First-principles data

PBEsol gives CNbPTi (P4/mmm) an electronic DOS in a window of about ±0.2 eV centered on the Fermi energy of 0.492 states/eV per atom, a Fermi-surface average of v$_{F}$ of 5.978 10⁵ m/s, a VRH shear modulus G of 131.6 GPa, a Young's modulus (Voigt–Reuss–Hill average) of 327.4 GPa, a second-order elastic constant C$_{11}$ of 396.9 GPa and a second-order elastic constant C$_{13}$ of 70.35 GPa. PBE predicts that L12 LaPd$_{3}$ (Pm$\bar{3}$m) has an electronic DOS in a window of about ±0.2 eV centered on the Fermi energy of 0.257 states/eV per atom and a Fermi-surface average of v$_{F}$ of 7.260 10⁵ m/s.